Task: estimate the HSE06 hybrid DFT result for complex of one oxygen vacancy and 2 fluorine atoms near the a-ZrO2/a-Al2O3 interface (within non-crystalline Al2O3, 0.1 Å from interface no. 1) (remark: one site in one model; its depth differs with its charge; not checked against measurements).
Answer: binding energy (positive if bound) relative to 2 free F atoms (Fermi level at the CBM of amorphous ZrO2) 11.53 eV